First-principles data

With r2SCAN+rVV10, we obtain for orthorhombic Na2Si2S5 [Cmcm, No. 63] a bulk modulus of 24 GPa.
With r2SCAN+U, we obtain for monoclinic copper magnesium oxide (CuMg5O6) [C2/m, No. 12] a density of 4.15 g/cm³ and an energy above competing phases of 18 meV/atom.
Calculations on SrLaO2 [I41/amd] with r2SCAN meta-GGA yield a density of 6.31 g/cm³, an energy above competing phases of 94 meV/atom, a cohesive energy of 5.80 eV/atom and a states at Fermi level of 0.32 per eV per atom.
Calculations on orthorhombic magnesium ruthenium osmium boride (Mg8Ru5Os3B32) [Pmm2, No. 25] with r2SCAN, with independent particles yield a film's extinction coefficient k at 248 nm of 2.03 and a film's refractive index n at 248 nm of 2.71.
With r2SCAN meta-GGA, we obtain for tetragonal rubidium strontium iron phosphide (RbSrFe4P4) [P4/mmm, No. 123] an energy of formation of -0.62 eV/atom.
With r2SCAN meta-GGA, we obtain for Ba4CaTiNb2O12 [Fd-3m] a shear modulus of 86 GPa and a Young's modulus of 215 GPa.
With an optimally tuned hybrid (PBE-based), we obtain for hexagonal boron nitride (BN) [P-6m2, No. 187] a calculated excess of the least direct gap over the band gap, by the optimally tuned hybrid of 0.26 eV, a tuned share of exact exchange at short range of 31.5 % and a spread of the Wannier function that it's tuned on of 1.31 Å².
Calculations on HgZnBe2S4 [I-42m] with r2SCAN meta-GGA yield a density of 4.71 g/cm³, an energy above competing phases of 76 meV/atom and a cohesive energy of 3.50 eV/atom.